r2SCAN+rVV10 gives the cubic BaMoO3(100)/orthorhombic SrHfO3(010) interface a shortest distance across the interface of 1.99 Å and an interface dipole potential of 1.82 eV.

r2SCAN+rVV10 gives P42/mnm SnO2(100) on I41/amd NbBO4(110) a separation work of 1.77 J/m², a shortest distance across the interface of 1.97 Å and an interface dipole potential of 0.218 eV.

DFT (r2SCAN) predicts that S5Se2TeZn8 (P1) has a bulk modulus B0 of 70 GPa.

DFT (r2SCAN) gives HfIrScZn (F-43m) a bulk modulus B0 of 150 GPa.

DFT (r2SCAN) predicts that TaW3C4 (P-6m2) has a bulk modulus B0 of 376 GPa.

DFT (r2SCAN) gives LaIrSiO (P4/nmm) a cell volume per atom of 18.1 Å³/atom.

r2SCAN+rVV10 gives the hcp Os(0001)/tetragonal Mo5Si3(110) interface a separation work of 5.52 J/m², a shortest distance across the interface of 2.52 Å and a ΔΦ (Os relative to Mo5Si3) of 0.837 eV.

r2SCAN+rVV10 gives I4/mmm NbPd3(001) on Fm-3m NaCl(100), fit 2 (remark: this method failed a lab check: work of separation) a separation work of 0.568 J/m².